Relaxed structures from a DFT study of the N-terminated rock-salt TaN(111) / fcc Al(111) junction

They can include metastable forms and reference structures, such as a clean host or a free molecule. Learned potentials proposed many of the starting structures, and made any amorphous part.

The stack (Al76N52Ta52), relaxed in r2SCAN under constraints:
180
Lattice="11.2539 0 0 -5.627 9.7462 0 0 0 34" pbc="T T F"
Ta 1.731 0.5 6.5
Ta 9.955 1.25 6.5
Ta 6.925 1.999 6.5
Ta 3.896 2.749 6.5
Ta 0.866 3.499 6.5
Ta -2.164 4.248 6.5
Ta 6.06 4.998 6.5
Ta 3.03 5.748 6.5
Ta 0 6.497 6.5
Ta -3.03 7.247 6.5
Ta 5.194 7.997 6.5
Ta 2.164 8.747 6.5
Ta -0.866 9.496 6.5
N 6.493 0.25 7.762
N 3.463 1 7.762
N 0.433 1.749 7.762
N 8.657 2.499 7.762
N 5.627 3.249 7.762
N 2.597 3.998 7.762
N -0.433 4.748 7.762
N 7.791 5.498 7.762
N 4.761 6.248 7.762
N 1.731 6.997 7.762
N -1.299 7.747 7.762
N -4.328 8.497 7.762
N 3.896 9.246 7.762
Ta 0 0 9.024
Ta 8.224 0.75 9.024
Ta 5.194 1.499 9.024
Ta 2.164 2.249 9.024
Ta -0.866 2.999 9.024
Ta 7.358 3.749 9.024
Ta 4.328 4.498 9.024
Ta 1.299 5.248 9.024
Ta -1.731 5.998 9.024
Ta 6.493 6.747 9.024
Ta 3.463 7.497 9.024
Ta 0.433 8.247 9.024
Ta -2.597 8.996 9.024
N 1.731 0.5 10.286
N 9.955 1.25 10.286
N 6.925 1.999 10.286
N 3.896 2.749 10.286
N 0.866 3.499 10.286
N -2.164 4.248 10.286
N 6.06 4.998 10.286
N 3.03 5.748 10.286
N 0 6.497 10.286
N -3.03 7.247 10.286
N 5.194 7.997 10.286
N 2.164 8.747 10.286
N -0.866 9.496 10.286
Ta 6.493 0.25 11.548
Ta 3.463 1 11.548
Ta 0.433 1.749 11.548
Ta 8.657 2.499 11.548
Ta 5.627 3.249 11.548
Ta 2.597 3.998 11.548
Ta -0.433 4.748 11.548
Ta 7.791 5.498 11.548
Ta 4.761 6.248 11.548
Ta 1.731 6.997 11.548
Ta -1.299 7.747 11.548
Ta -4.328 8.497 11.548
Ta 3.896 9.246 11.548
N 0 0 12.81
N 8.224 0.75 12.81
N 5.194 1.499 12.81
N 2.164 2.249 12.81
N -0.866 2.999 12.81
N 7.358 3.749 12.81
N 4.328 4.498 12.81
N 1.299 5.248 12.81
N -1.731 5.998 12.81
N 6.493 6.747 12.81
N 3.463 7.497 12.81
N 0.433 8.247 12.81
N -2.597 8.996 12.81
Ta 1.732 0.499 14.03
Ta 9.956 1.256 14.026
Ta 6.936 2.005 14.024
Ta 3.903 2.745 14.027
Ta 0.849 3.507 14.04
Ta -2.174 4.252 14.022
Ta 6.062 4.984 14.021
Ta -3.032 7.243 14.028
Ta 5.196 7.977 14.039
Ta -0.847 9.508 14.041
Ta 3.003 5.762 14.092
Ta 0.025 6.514 14.085
Ta 2.169 8.717 14.086
N 1.732 6.995 15.078
N 6.522 0.255 15.177
N 3.464 1.001 15.157
N 0.431 1.749 15.158
N 8.667 2.504 15.153
N 5.629 3.233 15.154
N 2.586 3.988 15.172
N -0.453 4.768 15.175
N 7.783 5.501 15.153
N 4.755 6.218 15.176
N -1.299 7.761 15.17
N -4.326 8.49 15.157
N 3.912 9.239 15.169
Al 6.815 0.408 17.022
Al 3.375 1.059 17.029
Al 0.412 1.659 17.03
Al 8.716 2.611 17.027
Al 5.699 3.141 17.028
Al 2.438 3.783 17.027
Al -0.738 4.934 17.019
Al 7.659 5.48 17.026
Al 4.78 5.896 17.023
Al -1.375 8.005 17.024
Al -4.256 8.504 17.029
Al 4.157 9.24 17.024
Al 0.506 4.482 19.237
Al 0.182 9.292 19.245
Al -1.083 2.096 19.263
Al 1.807 2.101 19.294
Al 4.531 2.113 19.257
Al 7.265 2.113 19.258
Al -2.449 4.461 19.257
Al 6.002 4.612 19.278
Al 3.272 4.687 19.297
Al -1.034 6.798 19.287
Al -3.893 6.983 19.27
Al 1.726 6.98 19.344
Al 4.496 7.17 19.255
Al -2.539 9.348 19.275
Al -5.342 9.493 19.287
Al 2.954 9.463 19.297
Al 0.324 1.301 21.613
Al 3.147 1.287 21.612
Al 5.932 1.281 21.587
Al 8.743 1.302 21.598
Al -1.057 3.723 21.584
Al 1.761 3.726 21.605
Al 4.557 3.746 21.598
Al 7.361 3.733 21.595
Al -2.479 6.147 21.589
Al 0.34 6.14 21.607
Al 3.158 6.196 21.613
Al 5.949 6.188 21.589
Al -3.902 8.598 21.609
Al -1.099 8.577 21.6
Al 1.7 8.608 21.615
Al 4.535 8.633 21.604
Al 1.737 0.481 23.888
Al 4.551 0.481 23.888
Al 7.364 0.481 23.888
Al 10.178 0.481 23.888
Al 0.331 2.918 23.888
Al 3.144 2.918 23.888
Al 5.958 2.918 23.888
Al 8.771 2.918 23.888
Al -1.076 5.354 23.888
Al 1.737 5.354 23.888
Al 4.551 5.354 23.888
Al 7.364 5.354 23.888
Al -2.483 7.791 23.888
Al 0.331 7.791 23.888
Al 3.144 7.791 23.888
Al 5.958 7.791 23.888
Al -1.076 2.106 26.201
Al 1.737 2.106 26.201
Al 4.551 2.106 26.201
Al 7.364 2.106 26.201
Al -2.483 4.542 26.201
Al 0.331 4.542 26.201
Al 3.144 4.542 26.201
Al 5.958 4.542 26.201
Al -3.89 6.979 26.201
Al -1.076 6.979 26.201
Al 1.737 6.979 26.201
Al 4.551 6.979 26.201
Al -5.296 9.415 26.201
Al -2.483 9.415 26.201
Al 0.331 9.415 26.201
Al 3.144 9.415 26.201

The stack (Al76N52Ta52), relaxed in r2SCAN under constraints:
180
Lattice="11.2539 0 0 -5.627 9.7462 0 0 0 34" pbc="T T F"
Ta 1.731 0.5 6.5
Ta 9.955 1.25 6.5
Ta 6.925 1.999 6.5
Ta 3.896 2.749 6.5
Ta 0.866 3.499 6.5
Ta -2.164 4.248 6.5
Ta 6.06 4.998 6.5
Ta 3.03 5.748 6.5
Ta 0 6.497 6.5
Ta -3.03 7.247 6.5
Ta 5.194 7.997 6.5
Ta 2.164 8.747 6.5
Ta -0.866 9.496 6.5
N 6.493 0.25 7.762
N 3.463 1 7.762
N 0.433 1.749 7.762
N 8.657 2.499 7.762
N 5.627 3.249 7.762
N 2.597 3.998 7.762
N -0.433 4.748 7.762
N 7.791 5.498 7.762
N 4.761 6.248 7.762
N 1.731 6.997 7.762
N -1.299 7.747 7.762
N -4.328 8.497 7.762
N 3.896 9.246 7.762
Ta 0 0 9.024
Ta 8.224 0.75 9.024
Ta 5.194 1.499 9.024
Ta 2.164 2.249 9.024
Ta -0.866 2.999 9.024
Ta 7.358 3.749 9.024
Ta 4.328 4.498 9.024
Ta 1.299 5.248 9.024
Ta -1.731 5.998 9.024
Ta 6.493 6.747 9.024
Ta 3.463 7.497 9.024
Ta 0.433 8.247 9.024
Ta -2.597 8.996 9.024
N 1.731 0.5 10.286
N 9.955 1.25 10.286
N 6.925 1.999 10.286
N 3.896 2.749 10.286
N 0.866 3.499 10.286
N -2.164 4.248 10.286
N 6.06 4.998 10.286
N 3.03 5.748 10.286
N 0 6.497 10.286
N -3.03 7.247 10.286
N 5.194 7.997 10.286
N 2.164 8.747 10.286
N -0.866 9.496 10.286
Ta 6.493 0.25 11.548
Ta 3.463 1 11.548
Ta 0.433 1.749 11.548
Ta 8.657 2.499 11.548
Ta 5.627 3.249 11.548
Ta 2.597 3.998 11.548
Ta -0.433 4.748 11.548
Ta 7.791 5.498 11.548
Ta 4.761 6.248 11.548
Ta 1.731 6.997 11.548
Ta -1.299 7.747 11.548
Ta -4.328 8.497 11.548
Ta 3.896 9.246 11.548
N 0 0 12.81
N 8.224 0.75 12.81
N 5.194 1.499 12.81
N 2.164 2.249 12.81
N -0.866 2.999 12.81
N 7.358 3.749 12.81
N 4.328 4.498 12.81
N 1.299 5.248 12.81
N -1.731 5.998 12.81
N 6.493 6.747 12.81
N 3.463 7.497 12.81
N 0.433 8.247 12.81
N -2.597 8.996 12.81
Ta 1.742 0.486 14.019
Ta 6.909 2.02 13.978
Ta 3.905 2.753 14.035
Ta 0.855 3.498 14.026
Ta 6.076 5.007 14.023
Ta 3.037 5.745 14.02
Ta -0.018 6.532 14.044
Ta -3.027 7.251 13.998
Ta 5.191 8.004 14.039
Ta 9.98 1.242 14.062
Ta 2.124 8.74 14.068
Ta -2.193 4.103 14.152
Ta -0.681 9.545 14.178
N 5.63 3.272 15.143
N 2.599 3.999 15.141
N 4.765 6.242 15.139
N -4.337 8.496 15.146
N 3.487 1.014 15.158
N 0.445 1.737 15.166
N 8.623 2.396 15.243
N -0.457 4.737 15.16
N 7.811 5.485 15.154
N 1.724 6.973 15.176
N -1.304 7.789 15.173
N 3.902 9.218 15.189
N 6.621 0.336 15.295
Al 7.77 1.269 16.603
Al 3.456 1.282 17.015
Al 0.645 1.812 17.018
Al 5.779 3.419 17.001
Al 2.612 4.043 17.021
Al -0.417 4.633 17.026
Al 7.821 5.7 17.013
Al 4.829 6.108 17.016
Al 1.649 6.723 17.029
Al -1.619 7.982 17.011
Al -4.46 8.484 17.017
Al 3.861 8.748 17.017
Al 7.761 2.721 18.958
Al 0.865 0.254 19.233
Al 9.255 0.409 19.18
Al -0.603 2.757 19.155
Al -1.946 5.111 19.181
Al 6.418 5.088 19.22
Al -0.362 7.484 19.207
Al 3.727 0.066 19.281
Al 6.494 0.239 19.265
Al 2.244 2.623 19.309
Al 4.954 2.558 19.298
Al 0.971 5.118 19.286
Al 3.684 5.119 19.289
Al -3.319 7.48 19.258
Al 5.14 7.613 19.253
Al 2.391 7.663 19.324
Al 6.514 1.878 21.529
Al 9.308 1.898 21.535
Al -0.54 4.299 21.549
Al 7.898 4.286 21.513
Al 3.678 1.832 21.599
Al 0.853 1.864 21.568
Al 2.283 4.296 21.602
Al 5.091 4.292 21.575
Al -1.917 6.724 21.553
Al 0.896 6.735 21.579
Al 6.509 6.73 21.569
Al 3.713 6.759 21.585
Al -3.347 9.162 21.568
Al -0.511 9.153 21.571
Al 2.298 9.215 21.573
Al 5.092 9.206 21.55
Al -0.522 1.046 23.853
Al 2.291 1.046 23.853
Al 5.104 1.046 23.853
Al 7.918 1.046 23.853
Al -1.929 3.482 23.853
Al 0.884 3.482 23.853
Al 3.698 3.482 23.853
Al 6.511 3.482 23.853
Al -3.336 5.919 23.853
Al -0.522 5.919 23.853
Al 2.291 5.919 23.853
Al 5.104 5.919 23.853
Al -4.743 8.355 23.853
Al -1.929 8.355 23.853
Al 0.884 8.355 23.853
Al 3.698 8.355 23.853
Al 0.884 0.234 26.166
Al 3.698 0.234 26.166
Al 6.511 0.234 26.166
Al 9.325 0.234 26.166
Al -0.522 2.67 26.166
Al 2.291 2.67 26.166
Al 5.104 2.67 26.166
Al 7.918 2.67 26.166
Al -1.929 5.107 26.166
Al 0.884 5.107 26.166
Al 3.698 5.107 26.166
Al 6.511 5.107 26.166
Al -3.336 7.543 26.166
Al -0.522 7.543 26.166
Al 2.291 7.543 26.166
Al 5.104 7.543 26.166

The stack (Al78N52Ta52), relaxed in r2SCAN under constraints:
182
Lattice="11.2539 0 0 -5.627 9.7462 0 0 0 34" pbc="T T F"
Ta 1.731 0.5 6.5
Ta 9.955 1.25 6.5
Ta 6.925 1.999 6.5
Ta 3.896 2.749 6.5
Ta 0.866 3.499 6.5
Ta -2.164 4.248 6.5
Ta 6.06 4.998 6.5
Ta 3.03 5.748 6.5
Ta 0 6.497 6.5
Ta -3.03 7.247 6.5
Ta 5.194 7.997 6.5
Ta 2.164 8.747 6.5
Ta -0.866 9.496 6.5
N 6.493 0.25 7.762
N 3.463 1 7.762
N 0.433 1.749 7.762
N 8.657 2.499 7.762
N 5.627 3.249 7.762
N 2.597 3.998 7.762
N -0.433 4.748 7.762
N 7.791 5.498 7.762
N 4.761 6.248 7.762
N 1.731 6.997 7.762
N -1.299 7.747 7.762
N -4.328 8.497 7.762
N 3.896 9.246 7.762
Ta 0 0 9.024
Ta 8.224 0.75 9.024
Ta 5.194 1.499 9.024
Ta 2.164 2.249 9.024
Ta -0.866 2.999 9.024
Ta 7.358 3.749 9.024
Ta 4.328 4.498 9.024
Ta 1.299 5.248 9.024
Ta -1.731 5.998 9.024
Ta 6.493 6.747 9.024
Ta 3.463 7.497 9.024
Ta 0.433 8.247 9.024
Ta -2.597 8.996 9.024
N 1.731 0.5 10.286
N 9.955 1.25 10.286
N 6.925 1.999 10.286
N 3.896 2.749 10.286
N 0.866 3.499 10.286
N -2.164 4.248 10.286
N 6.06 4.998 10.286
N 3.03 5.748 10.286
N 0 6.497 10.286
N -3.03 7.247 10.286
N 5.194 7.997 10.286
N 2.164 8.747 10.286
N -0.866 9.496 10.286
Ta 6.493 0.25 11.548
Ta 3.463 1 11.548
Ta 0.433 1.749 11.548
Ta 8.657 2.499 11.548
Ta 5.627 3.249 11.548
Ta 2.597 3.998 11.548
Ta -0.433 4.748 11.548
Ta 7.791 5.498 11.548
Ta 4.761 6.248 11.548
Ta 1.731 6.997 11.548
Ta -1.299 7.747 11.548
Ta -4.328 8.497 11.548
Ta 3.896 9.246 11.548
N 0 0 12.81
N 8.224 0.75 12.81
N 5.194 1.499 12.81
N 2.164 2.249 12.81
N -0.866 2.999 12.81
N 7.358 3.749 12.81
N 4.328 4.498 12.81
N 1.299 5.248 12.81
N -1.731 5.998 12.81
N 6.493 6.747 12.81
N 3.463 7.497 12.81
N 0.433 8.247 12.81
N -2.597 8.996 12.81
Ta 1.786 0.531 14.023
Ta 9.901 1.28 14.025
Ta 6.94 1.998 14.037
Ta 3.891 2.741 14.035
Ta -2.177 4.251 14.03
Ta 6.057 5.007 14.036
Ta 3.035 5.733 14.029
Ta 0.003 6.497 14.016
Ta 5.198 7.936 14.023
Ta -0.854 9.506 14.029
Ta 0.844 3.453 14.094
Ta -3.059 7.292 14.097
Ta 2.22 8.75 14.096
N 5.627 3.248 15.14
N -0.465 4.761 15.149
N 1.739 6.961 15.149
N -1.269 7.77 15.147
N 6.521 0.267 15.161
N 3.489 1.006 15.195
N 8.638 2.518 15.199
N 2.599 3.964 15.16
N 7.762 5.514 15.159
N 4.757 6.222 15.194
N 0.374 1.682 15.336
N -4.357 8.584 15.338
N 3.987 9.23 15.338
Al 0.002 0.002 16.249
Al 6.677 0.429 17.05
Al 5.626 3.251 17.024
Al 2.666 3.744 17.049
Al -0.844 5.088 16.995
Al 7.537 5.566 17.048
Al 1.653 6.475 16.996
Al -0.807 7.932 16.995
Al 3.814 0.895 17.059
Al 0.166 2.53 17.117
Al 8.568 2.867 17.062
Al 4.499 5.992 17.058
Al -3.528 8.331 17.121
Al 3.36 8.634 17.121
Al 5.616 9.742 18.901
Al 6.994 2.378 19.274
Al 4.182 2.487 19.277
Al 5.677 4.869 19.28
Al 8.379 0.053 19.379
Al 1.474 2.45 19.384
Al 9.881 2.369 19.397
Al -2.738 4.76 19.392
Al 2.848 4.998 19.393
Al -1.487 7.224 19.445
Al 6.998 7.234 19.382
Al 1.357 7.4 19.446
Al 4.242 7.372 19.394
Al -2.9 9.74 19.396
Al -0.146 9.714 19.389
Al 0.088 4.846 19.454
Al 0.006 1.592 21.663
Al 2.816 1.64 21.676
Al 5.604 1.635 21.65
Al 8.418 1.624 21.675
Al -1.397 4.036 21.702
Al 7.028 4.043 21.653
Al 1.429 4.06 21.701
Al 4.233 4.077 21.651
Al -2.833 6.475 21.703
Al -0.007 6.495 21.71
Al 2.817 6.526 21.699
Al 5.629 6.487 21.679
Al -4.26 8.936 21.662
Al -1.44 8.931 21.698
Al 1.386 8.958 21.7
Al 4.234 8.96 21.659
Al 1.405 0.813 23.962
Al 4.218 0.813 23.962
Al 7.032 0.813 23.962
Al 9.845 0.813 23.962
Al -0.002 3.25 23.962
Al 2.812 3.25 23.962
Al 5.625 3.25 23.962
Al 8.439 3.25 23.962
Al -1.409 5.686 23.962
Al 1.405 5.686 23.962
Al 4.218 5.686 23.962
Al 7.032 5.686 23.962
Al -2.815 8.123 23.962
Al -0.002 8.123 23.962
Al 2.812 8.123 23.962
Al 5.625 8.123 23.962
Al 2.812 0.001 26.275
Al 5.625 0.001 26.275
Al 8.439 0.001 26.275
Al 11.252 0.001 26.275
Al 1.405 2.438 26.275
Al 4.218 2.438 26.275
Al 7.032 2.438 26.275
Al 9.845 2.438 26.275
Al -0.002 4.874 26.275
Al 2.812 4.874 26.275
Al 5.625 4.874 26.275
Al 8.439 4.874 26.275
Al -1.409 7.311 26.275
Al 1.405 7.311 26.275
Al 4.218 7.311 26.275
Al 7.032 7.311 26.275

The stack (Al75N52Ta52), relaxed in r2SCAN under constraints:
179
Lattice="11.2539 0 0 -5.627 9.7462 0 0 0 34" pbc="T T F"
Ta 1.731 0.5 6.5
Ta 9.955 1.25 6.5
Ta 6.925 1.999 6.5
Ta 3.896 2.749 6.5
Ta 0.866 3.499 6.5
Ta -2.164 4.248 6.5
Ta 6.06 4.998 6.5
Ta 3.03 5.748 6.5
Ta 0 6.497 6.5
Ta -3.03 7.247 6.5
Ta 5.194 7.997 6.5
Ta 2.164 8.747 6.5
Ta -0.866 9.496 6.5
N 6.493 0.25 7.762
N 3.463 1 7.762
N 0.433 1.749 7.762
N 8.657 2.499 7.762
N 5.627 3.249 7.762
N 2.597 3.998 7.762
N -0.433 4.748 7.762
N 7.791 5.498 7.762
N 4.761 6.248 7.762
N 1.731 6.997 7.762
N -1.299 7.747 7.762
N -4.328 8.497 7.762
N 3.896 9.246 7.762
Ta 0 0 9.024
Ta 8.224 0.75 9.024
Ta 5.194 1.499 9.024
Ta 2.164 2.249 9.024
Ta -0.866 2.999 9.024
Ta 7.358 3.749 9.024
Ta 4.328 4.498 9.024
Ta 1.299 5.248 9.024
Ta -1.731 5.998 9.024
Ta 6.493 6.747 9.024
Ta 3.463 7.497 9.024
Ta 0.433 8.247 9.024
Ta -2.597 8.996 9.024
N 1.731 0.5 10.286
N 9.955 1.25 10.286
N 6.925 1.999 10.286
N 3.896 2.749 10.286
N 0.866 3.499 10.286
N -2.164 4.248 10.286
N 6.06 4.998 10.286
N 3.03 5.748 10.286
N 0 6.497 10.286
N -3.03 7.247 10.286
N 5.194 7.997 10.286
N 2.164 8.747 10.286
N -0.866 9.496 10.286
Ta 6.493 0.25 11.548
Ta 3.463 1 11.548
Ta 0.433 1.749 11.548
Ta 8.657 2.499 11.548
Ta 5.627 3.249 11.548
Ta 2.597 3.998 11.548
Ta -0.433 4.748 11.548
Ta 7.791 5.498 11.548
Ta 4.761 6.248 11.548
Ta 1.731 6.997 11.548
Ta -1.299 7.747 11.548
Ta -4.328 8.497 11.548
Ta 3.896 9.246 11.548
N 0 0 12.81
N 8.224 0.75 12.81
N 5.194 1.499 12.81
N 2.164 2.249 12.81
N -0.866 2.999 12.81
N 7.358 3.749 12.81
N 4.328 4.498 12.81
N 1.299 5.248 12.81
N -1.731 5.998 12.81
N 6.493 6.747 12.81
N 3.463 7.497 12.81
N 0.433 8.247 12.81
N -2.597 8.996 12.81
Ta 9.957 1.253 14.026
Ta 6.926 2.005 14.031
Ta 3.902 2.762 14.02
Ta 0.879 3.506 14.028
Ta -2.157 4.24 14.013
Ta 6.041 5.004 14.012
Ta 3.022 5.743 14.019
Ta 2.167 8.732 14.034
Ta 1.747 0.492 14.098
Ta -0.005 6.502 14.066
Ta 5.2 8.009 14.064
Ta -0.863 9.478 14.072
Ta -3.018 7.293 14.196
N 8.65 2.498 15.15
N 5.636 3.251 15.145
N -1.293 7.736 15.072
N -4.338 8.493 15.071
N 6.507 0.246 15.167
N 3.487 1.009 15.192
N 0.448 1.756 15.168
N 2.6 3.996 15.153
N -0.438 4.743 15.161
N 7.78 5.508 15.162
N 4.747 6.259 15.155
N 1.723 6.985 15.176
N 3.903 9.247 15.173
Al 6.721 0.221 17.022
Al 3.833 1.238 17.023
Al 0.336 1.957 17.023
Al 8.618 2.481 17.028
Al 5.639 3.342 17.024
Al 2.685 3.979 17.028
Al -0.597 4.625 17.026
Al 7.605 5.241 17.002
Al 4.546 6.238 17.011
Al 1.655 6.751 17.03
Al 3.992 9.436 17.029
Al -0.007 0.61 19.24
Al 5.792 5.551 19.223
Al 4.312 7.949 19.189
Al 1.428 8.179 19.216
Al 2.748 0.685 19.295
Al 5.566 0.807 19.285
Al 8.441 0.783 19.278
Al -1.309 3.167 19.315
Al 1.414 3.165 19.259
Al 4.204 3.159 19.3
Al 7.14 3.192 19.295
Al 2.909 5.608 19.266
Al -2.593 5.652 19.302
Al 0.144 5.74 19.266
Al -4.142 7.996 19.272
Al -1.363 8.096 19.302
Al 0.055 2.353 21.609
Al 2.842 2.361 21.601
Al 5.669 2.373 21.61
Al 8.495 2.366 21.622
Al -1.327 4.808 21.617
Al 1.47 4.813 21.591
Al 4.291 4.81 21.592
Al 7.111 4.801 21.605
Al -2.746 7.241 21.608
Al 2.875 7.25 21.563
Al 5.69 7.222 21.564
Al 0.071 7.259 21.601
Al -4.194 9.663 21.609
Al -1.363 9.686 21.594
Al 1.453 9.685 21.596
Al 4.263 9.656 21.581
Al 1.471 1.553 23.888
Al 4.285 1.553 23.888
Al 7.098 1.553 23.888
Al 9.911 1.553 23.888
Al 0.064 3.99 23.888
Al 2.878 3.99 23.888
Al 5.691 3.99 23.888
Al 8.505 3.99 23.888
Al -1.342 6.426 23.888
Al 1.471 6.426 23.888
Al 4.285 6.426 23.888
Al 7.098 6.426 23.888
Al -2.749 8.863 23.888
Al 0.064 8.863 23.888
Al 2.878 8.863 23.888
Al 5.691 8.863 23.888
Al 0.064 0.741 26.201
Al 2.878 0.741 26.201
Al 5.691 0.741 26.201
Al 8.505 0.741 26.201
Al -1.342 3.178 26.201
Al 1.471 3.178 26.201
Al 4.285 3.178 26.201
Al 7.098 3.178 26.201
Al -2.749 5.614 26.201
Al 0.064 5.614 26.201
Al 2.878 5.614 26.201
Al 5.691 5.614 26.201
Al -4.156 8.051 26.201
Al -1.342 8.051 26.201
Al 1.471 8.051 26.201
Al 4.285 8.051 26.201
